Calculated properties

## amorphous GaZnO_x (Ga/Zn = 5/1), Ga atom (bonded to 4 O; 3.39 Å from the defect) at interstitial H (charge -1; as H on metal; nearest metals Ga at 1.7 Å, Zn at 1.7 Å, Ga at 3.0 Å, Ga at 3.1 Å and Ga at 3.2 Å)
r²SCAN results
remark: not checked against measurements; a learned potential made the glass; usually not the lowest form at this charge; includes a lasting rearrangement of the glass; without the cell's charged background, about 0.2 eV higher per unit of positive charge; with the core hole its sign may differ
initial-state chemical shift of the Ga 1s binding energy from its mean in the defect-free film: 0.04 eV
initial-state Ga 1s core-level binding energy shift relative to the same atom in the defect-free structure: -0.10 eV

## amorphous In-Ga oxide (In:Ga = 1:5), Ga atom (neighbours O at 1.87, 1.91, 1.91 and 1.95 Å; H at 1.74 Å; nearest metal Ga at 2.76 Å; 1.74 Å from the defect) at an O vacancy with two H 4.2 and 7.2 Å away (charge +2; as one H on metal and a hydroxyl; the missing O was bonded to 3 Ga; the metals nearest to the vacant site are Ga at 1.9 Å, Ga at 2.2 Å, Ga at 2.3 Å, Ga at 3.0 Å and Ga at 3.0 Å)
r²SCAN results
remark: not checked against measurements; a learned potential made the glass; without the cell's charged background, about 0.2 eV higher per unit of positive charge; with the core hole its sign may differ
initial-state chemical shift of the Ga 1s binding energy from its mean in the defect-free film: 0.19 eV
initial-state Ga 1s core-level binding energy shift relative to the same atom in the defect-free structure: -0.49 eV

## amorphous Ga-Zn oxide (Ga:Zn = 2:1), Ga atom (with a share of the trapped electrons; neighbours O at 1.86, 1.87 and 1.92 Å; nearest metal Ga at 2.43 Å; 2.77 Å from the defect) at an O vacancy (charge 0; the missing O was bonded to 3 Ga; nearest metals Ga at 1.4 Å, Ga at 2.2 Å, Ga at 2.8 Å, Zn at 3.3 Å and Ga at 3.3 Å)
r²SCAN results
remark: not checked against measurements; a learned potential made the glass; with the core hole its sign may differ
initial-state chemical shift of the Ga 1s binding energy from its mean in the defect-free film: -0.28 eV
initial-state Ga 1s core-level binding energy shift relative to the same atom in the defect-free structure: -0.13 eV

## non-crystalline In–Ga–Zn oxide with [In]:[Ga]:[Zn] = 1:4:1, Ga atom (bonded to 5 O; 3.11 Å from the defect) at interstitial H (charge +1; as a hydroxyl; nearest metals Ga at 2.5 Å, Ga at 2.6 Å, Ga at 2.6 Å, Ga at 3.1 Å and Ga at 3.2 Å)
r²SCAN results
remark: not checked against measurements; a learned potential made the glass; without the cell's charged background, about 0.2 eV higher per unit of positive charge; with the core hole its sign may differ
initial-state chemical shift of the Ga 1s binding energy from its mean in the defect-free film: 0.06 eV
initial-state Ga 1s core-level binding energy shift relative to the same atom in the defect-free structure: 0.14 eV